Q: What does HSE06 give for MoFeBi2O7 (No. 9)?
A: The calculated energy band gap is 1.36 eV.